- orthorhombic BaPdH (Cmcm), (111)-oriented surface, a different cut: r²SCAN surface energy 0.83 J/m²
- OsN2 (Pnnm), (110) surface: r²SCAN surface energy 1.41 J/m²
- tetragonal LiBa2I5 (I4/mcm), (112)-oriented surface: r²SCAN+rVV10 surface energy 0.26 J/m²
- hexagonal Zr5Al4 (P63/mcm), (10-10)-oriented surface: r²SCAN (remark: perhaps lowered by a distortion) surface energy 1.72 J/m²
- monoclinic thallic chloride (C2/m), (111)-oriented surface: r²SCAN+rVV10 surface energy 0.20 J/m²
- Heusler YPd2In, (110)-oriented surface: GGA-PBE surface energy 0.98 J/m²
- hexagonal LaAuSn (P63mc), (10-12)-oriented surface: r²SCAN surface energy 0.89 J/m²
- MgSeO3 (Pnma), (001) surface: r²SCAN surface energy 0.35 J/m²
- tetragonal LaPtGe (I41md), (101)-oriented surface: r²SCAN+rVV10 surface energy 1.45 J/m²
- rhombohedral Rb2ThB6O12 (R-3), (0001)-oriented surface: r²SCAN+rVV10 surface energy 0.24 J/m²
- BaY2IrPt (Pmmn), (001) surface: r²SCAN+rVV10 surface energy 0.34 J/m²
- ZnIn2Ga2O7 (P63mc), (10-11) surface: r²SCAN (remark: may be polar) surface energy 1.45 J/m²
- tetragonal Ir2Be (I4/mcm), (211)-oriented surface: GGA-PBE surface energy 2.10 J/m²
- orthorhombic CaAuPb (Pnma), (100)-oriented surface: r²SCAN surface energy 0.73 J/m²
- tetragonal Rh2BeH2 (I4/mmm), (103)-oriented surface: GGA-PBE surface energy 1.17 J/m²
- tetragonal ThRu2P2 (I4/mmm), (001)-oriented surface: r²SCAN+rVV10 surface energy 1.58 J/m²
- RbTl2F3 (C2/c), (010) surface: r²SCAN+rVV10 surface energy 0.14 J/m²
- hexagonal lanthanum(III) oxide (P-3m1), (01-11)-oriented surface: r²SCAN surface energy 0.76 J/m²
- Ba2Pt2H (Pmmn), (001) surface: r²SCAN surface energy 0.56 J/m²
- orthorhombic diplatinum silicide (Pnma), (100)-oriented surface: r²SCAN surface energy 1.37 J/m²
- KRh2As2 (I4/mmm), (001) surface, another cut: r²SCAN+rVV10 surface energy 0.65 J/m²
- orthorhombic Ca2CeO4 (Pbam), (010)-oriented surface: r²SCAN surface energy 0.92 J/m²
- orthorhombic BaRhGe (Pnma), (001)-oriented surface: r²SCAN surface energy 0.42 J/m²
- cubic Pt2ZnAl (Fm-3m), (111)-oriented surface: r²SCAN surface energy 1.40 J/m²
- Ba2InSbSe5 (Cmc21), (112) surface: r²SCAN+rVV10 surface energy 0.59 J/m²
- tetragonal platinous oxide, (101)-oriented surface: r²SCAN+rVV10 surface energy 1.41 J/m²
- A15 Mo3Sn, (100)-oriented surface: r²SCAN surface energy 2.09 J/m²
- hexagonal KSb4O6I (P6/mmm), (0001)-oriented surface: r²SCAN+rVV10 surface energy 0.24 J/m²
- trigonal TlZrTeSe (P3m1), (10-11)-oriented surface: r²SCAN+rVV10 surface energy 0.34 J/m²
- tetragonal PdPtCu (I4mm), (105)-oriented surface: r²SCAN surface energy 1.82 J/m²
- tetragonal MgHg2 (I4/mmm), (110)-oriented surface: r²SCAN surface energy 0.34 J/m²
- Pt5Si2 (I4/mmm), (101) surface: r²SCAN surface energy 1.71 J/m²